| Formula | Symmetry | Case | Method | Remark | Result |
|---|---|---|---|---|---|
| OsAl | Pm3̄m, #221 | vacancy-assisted tantalum migration, starting from Ta on Os's site and a vacancy of Os, whose lowest pair has Ta moved to Al's site | RPBE on r2SCAN geometries | the same calculation in r2SCAN missed its lab check; an upper bound | activation energy of diffusion at a fixed vacancy concentration 2.46 eV |
| cell of 16 MgO formula units in the NaCl structure with 8 Zn substituting for Mg | - | one quasi-random cell, stress-free, space group P1 | r2SCAN+rVV10 | not checked against measurements | effective coordination number (ECoN) of Mg 6; maximum Mg displacement from the ideal position 0.00 angstrom; maximum O displacement from the ideal position 0.04 angstrom |
| formation of CHCHCHCC* and CH* from CHCHCHCCCH* on (101̄1)-oriented hexagonal MoSi₂ with a terminating Si layer | - | - | harmonic transition-state theory on RPBE//rev-vdW-DF2 | - | log₁₀ of the forward rate constant kf (s⁻¹) at 200 °C -2.7; log₁₀ of the forward rate constant kf (s⁻¹) at 300 °C 0.1; log₁₀ of the forward rate constant kf (s⁻¹) at 400 °C 2.2 |
| AlAs | F4̄3m, #216 | Al PKA, bonded to 4 As, 144-atom cell at 0 K, kicked along [0.27 -0.77 1], 48° from pointing at a bonded neighbour, on a line that passes 1.0 Å from the Al atom 3.9 Å ahead, one trajectory after a recoil of 10.9 eV | r2SCAN molecular dynamics | - | final N_vac(Al) 1; final N_vac(As) 0.00; final N_int + N_off-site + N_antisite 1; N_repl (same-species replacements) 0.00; final distance of the primary recoil atom from its original lattice site 4.8 angstrom |
| (111)-oriented rock-salt MgO/BeO superlattice | - | 4 and 2 cation planes in turn, stress-free, space group P21/m, pseudocubic axes a ≤ b ≤ c, single domain at 0 K and fixed strain | r2SCAN+rVV10 with PBEsol's Born charges and ε∞ | not checked against measurements; r2SCAN+rVV10 misses the rise in permittivity seen in real (Be,Mg)O films | avg. static dielectric constant κ 9.04; total (electronic + ionic) out-of-plane dielectric constant 7.99; static dielectric constant along a 8.05; static relative permittivity along the b axis 8.05; static dielectric constant along c 11.0 |
| Zn(C₂H₅)₂* dissociation into Zn(C₂H₅)* and C₂H₅* on Zn-precovered Rh(111) (15.9 Zn/nm²) | - | 1.01 nm² cell | harmonic transition-state theory on r2SCAN+rVV10//rev-vdW-DF2 | the same calculation in rev-vdW-DF2 missed its lab check on clean surfaces' barriers; the slab's lower magnetic state isn't used; may be too fast, as any rise to the separated fragments isn't counted | log₁₀ of the forward rate constant kf (s⁻¹) at 200 °C 11.0; log₁₀ of the forward rate constant kf (s⁻¹) at 300 °C 11.2; log₁₀ of the forward rate constant kf (s⁻¹) at 400 °C 11.3; common logarithm of the reaction probability per molecule striking the surface from the gas at 300 °C 0.0 |
| excess Rh atom in non-crystalline Si₂N₂O | - | charge 0, mean over cells' lowest sites | PBEsol on r2SCAN geometries | not checked against measurements; a learned potential made the glass; the guest binds to a flaw of the glass in some cells | solution energy with respect to elemental bulk Rh 2.12 eV; solution energy (atomic Rh reference) -4.56 eV |
| GaN | - | chromium dopant on a gallium site, charge -1, spin 2, about C3v symmetry, nucleus: Ga with 4 N at 1.91 to 1.96 Å, 3.19 Å from the atom with the most spin, mean of 3 alike | PBEsol on HSE06 geometries | - | e²qQ/h for ⁶⁹Ga -7.61 MHz; spin density integrated over the atom's Voronoi cell 0.006 electrons |
| Si | - | selenium substitutional, neutral | DFT-r2SCAN | rough, as its electronic state depends on the k-points | off-centre shift of selenium relative to the lattice site 0.01 angstrom |
| ordered Hf₀.₅Zr₀.₅O₂ | Pc, #7 | gallium dopant on a hafnium site next to a gallium dopant on a hafnium site, polar orthorhombic phase, Hf and Zr in alternate (001) planes, charge -1, spin 1/2, about C1 symmetry, nucleus: Zr with 7 O at 2.03 to 2.29 Å, 2.19 Å from the atom with the most spin | r2SCAN on HSE06 geometries | this charge is never the stable one; the sign means little, as η is near 1 | quadrupolar coupling constant of ⁹¹Zr 27.6 MHz |
| rearranged form of amorphous SiO2 with OH, then modified (added HCl: 0.7 per nm²) | - | recoil ejection of HCl from the surface, kick along the outward normal to the group HCl as a whole, which has no covalent bonds to the surface and whose Cl lies 0.22 Å below the highest atom, 1.45 nm² cell at 0 K, one trajectory after a recoil of 0.5007 eV | r2SCAN molecular dynamics | a learned potential made the glass | potential energy change at 31.3 fs 0.02 eV; potential energy change at 64.3 fs 0.07 eV; potential energy change at 100.3 fs 0.15 eV; potential energy change at 142.3 fs 0.23 eV; potential energy change at 191.8 fs 0.29 eV |
| gallium zinc oxide (amorphous, 5 Ga per 1 Zn) | - | Ga atom (bonded to 5 O; 2.71 Å from the defect) at interstitial H (charge -1; as a hydroxyl; nearest metals Ga at 2.4 Å, Ga at 2.6 Å, Zn at 2.6 Å, Ga at 2.7 Å and Zn at 2.9 Å) | HSE06 on r2SCAN geometries | such values missed their lab check; a learned potential made the glass; metals trap two of the electrons; includes a lasting rearrangement of the glass | ⁷¹Ga quadrupole coupling constant (C_Q) -26.8 MHz |
| reaction RuO(dmbd)* → Ru(dmbd)* + O* on Ru(10-11) | - | dmbd: 2,3-dimethylbutadiene | optB88-vdW//rev-vdW-DF2 | the same calculation in rev-vdW-DF2 missed its lab check | activation barrier relative to the adsorbed reactant 0.03 eV |
| amorphous Ga₂O₃ (a-Ga₂O₃) | - | O atom (bonded to 3 Ga; 3.24 Å from the defect) at an O vacancy (charge +2; the missing O was bonded to 3 Ga; nearest metals Ga at 2.4 Å, Ga at 2.7 Å, Ga at 2.8 Å, Ga at 3.0 Å and Ga at 3.0 Å) | LAK on r2SCAN geometries | such values missed their lab check; a learned potential made the glass | ¹⁷O quadrupolar coupling constant C_Q 6.15 MHz |
| amorphous Ga-Zn oxide (Ga:Zn = 1:1) | - | O atom (bonded to 1 Ga and 2 Zn; 3.38 Å from the defect) at interstitial H (charge -1; as a hydroxyl; nearest metals Zn at 2.2 Å, Zn at 2.4 Å, Ga at 2.5 Å, Ga at 3.0 Å and Ga at 3.0 Å) | LAK on r2SCAN geometries | such values missed their lab check; a learned potential made the glass; metals trap two of the electrons; includes a lasting rearrangement of the glass | ¹⁷O quadrupolar coupling constant C_Q 4.50 MHz |
| dissociation of adsorbed BH₃ into adsorbed BH₂ and H on Cl-precovered Ir(111) (7.8 Cl atoms per nm²) | - | 1.03 nm² cell | r2SCAN+rVV10//rev-vdW-DF2 | the same calculation in rev-vdW-DF2 missed its lab check on clean surfaces' barriers; the layer rearranges into a higher form than its reference, and a lower one may exist; the search may have missed a lower arrangement of the layer; the saddle is mainly another motion than the bond's breaking; further bonds break past the saddle | activation barrier relative to the adsorbed reactant 0.15 eV |
| alpha-Al₂O₃ | R3̄c, #167 | osmium dopant on an aluminum site, charge +1, spin 1, about C1 symmetry, nucleus: O with 3 Al at 1.90 to 2.07 Å and 1 Os at 1.98 Å, 1.98 Å from the atom with the most spin | PBEsol on HSE06 geometries | not fully relaxed | a_iso(¹⁷O) -1.68 MHz; axial component of the ¹⁷O hyperfine tensor, (A∥ − A_iso)/2 3.71 MHz; spin density integrated over the atom's Voronoi cell 0.098 electrons |
| GaAs | - | arsenic antisite on the gallium site next to hydrogen at an interstitial site, charge 0, spin 1/2, about C3v symmetry, nucleus: Ga with 4 As at 2.45 to 2.46 Å, 6.05 Å from the atom with the most spin, mean of 6 alike | r2SCAN on HSE06 geometries | this charge is never the stable one; the isotropic part lacks core polarization; in a test radical the isotropic part was over 25% off the all-electron value | ⁶⁹Ga isotropic hyperfine coupling 37.9 MHz; dipolar hyperfine coupling T(⁶⁹Ga) (A∥ = A_iso + 2T) 1.41 MHz |
| MoP | P6̄m2, #187 | iridium dopant on a phosphorus site, rich limits set by the pure elements or spontaneous vacancies, ignoring other compounds | PBEsol on r2SCAN geometries | not checked against measurements | Ir impurity formation energy in the Mo-rich limit, referenced to bulk Ir 2.64 eV; Ir impurity formation energy in the P-rich limit, referenced to bulk Ir 4.16 eV |
| an N vacancy near the interface of SiO2 on the polar faces of Al0.25Ga0.75N | - | 5.9 Å into the Al0.25Ga0.75N from interface 2, the N face, (000-1), of Al0.25Ga0.75N against SiO2, at a site bonded to 2 Al + 2 Ga | DFT-HSE06 | one site in one model; a metastable level; not converged with the cell's size; an unsure charge correction; this method missed its lab check | optical (vertical) defect level for charge +3 → +2, referenced to the valence band edge of Al₀.₂₅Ga₀.₇₅N 2.16 eV; lattice relaxation energy following the vertical +3 → +2 transition 1.05 eV; optical (vertical) defect level for charge +2 → +3, referenced to the valence band edge of Al₀.₂₅Ga₀.₇₅N 0.09 eV; lattice relaxation energy following the vertical +2 → +3 transition 1.02 eV; mass-weighted displacement ΔQ between charge states +3 and +2 3.5 amu^½ Å |
| bromellite (BeO) | - | chromium at an interstitial site, in the lowest form on its migration path | DFT-r2SCAN | a rival form or path lies close; not checked against measurements | relaxation volume at charge +3, Fermi level at the top of the valence band 19.1 Å³; defect relaxation volume in charge state +3 at EF = E_CBM 42.8 Å³ |
| amorphous In-Ga oxide (In:Ga = 2:1) | - | O atom (bonded to 4 In; 2.71 Å from the defect) at interstitial H (charge -1; as a hydroxyl; nearest metals In at 2.1 Å, In at 2.4 Å, In at 2.4 Å, In at 2.7 Å and In at 2.8 Å) | DFT-r2SCAN | such values missed their lab check; a learned potential made the glass; the structure isn't a minimum in HSE06; it may ionize in a larger cell; metals trap two of the electrons, and in HSE06 such forms are almost never as stable as charge +1 | ¹⁷O quadrupolar coupling constant C_Q 2.59 MHz; electric field gradient asymmetry parameter 0.49 |
| ordered ZnSe₀.₂₅S₀.₇₅ | P4̄3m, #215 | phosphorus dopant on a selenium site, an ordered alloy | DFT-HSE06 | not checked against measurements | emission linewidth at room temperature for electron capture by the 0 charge state 0.38 eV |
| Al(CH3CH(CH2)CH3)2(dmap) adsorbed on Al-terminated Ni2Al3(10-11) | - | dmap: 1-dimethylamino-2-propoxide | rev-vdW-DF2 | - | vibrational zero-point energy change accompanying adsorption -0.02 eV; net Bader charge of the adsorbate -0.66 e; ΔWF on adsorption, 1.93 nm² per adsorbate -0.52 eV; maximum harmonic vibrational wavenumber of the adsorbate 3028 cm⁻¹ |